Computed values

Q: What does r²SCAN+rVV10 give for CsBr₂F (Pmmm)?
A: The cell volume per atom is 35.5 Å^3/atom.

Task: estimate the r²SCAN result for Tl₃CrWCl₉ (R3m).
Answer: cell volume per atom 26.4 Å^3/atom

Task: estimate the r²SCAN result for Ba₂SrV₂O₈ (R3̄m).
Answer: cell volume per atom 15.2 Å^3/atom

Q: What does r²SCAN+rVV10 give for AgHg2Br5 (Cm)?
A: The cell volume per atom is 30.1 Å^3/atom.

Q: What does r²SCAN give for Ba2TaMoO6 (Cmmm)?
A: The cell volume per atom is 13.7 Å^3/atom.

Task: estimate the BEEF-vdW result for La(SO₄)I (P1̄).
Answer: cell volume per atom 18.7 Å^3/atom

Task: estimate the r²SCAN result for NbCoH₃ (Cmcm).
Answer: cell volume per atom 7.1 Å^3/atom

Task: estimate the r²SCAN result for ZrTi₄C₅ (R3̄m).
Answer: cell volume per atom 10.7 Å^3/atom